PBEsol on HSE06 geometries predicts that a defect pair of H at an interstitial site and F substituting for O in alpha-Al2O3 (charge -1, spin 1/2, about C1 symmetry, nucleus: Al with 5 O at 1.85 to 2.13 Å, with the most spin) (remark: this charge is never the stable one; the isotropic part lacks core polarization) has an isotropic component of the aluminum-27 hyperfine interaction of 893 MHz and a ²⁷Al anisotropic hyperfine constant b (A∥ = a + 2b) of 24.5 MHz.